{"compound": "Ge(110):Cl", "system": "neutral Si atom on Ge's site, surface supercell of 1.36 nm²", "method": "r²SCAN+rVV10", "remark": "includes the strain of a crowded layer", "avg. Si-host bond length (top atomic layer) [Å]": 2.37, "mean Si–host bond length with Si one atomic layer below the topmost layer [Å]": 2.38, "average Si–host bond length for Si in the third atomic layer [Å]": 2.41, "mean length of the Si atom's bonds to the host (in the fourth atomic layer) [Å]": 2.41, "average bond length between a Si atom in the sixth atomic layer and its host neighbors [Å]": 2.41}
{"compound": "H-covered GaN(000-1)", "system": "neutral Si atom on Ga's site, H on three top atoms in four, 1.05 nm² cell", "method": "r²SCAN+rVV10", "remark": "its electronic state is in doubt; the polar slab has an unscreened field", "mean Si–host bond length with Si one atomic layer below the topmost layer [Å]": 1.77}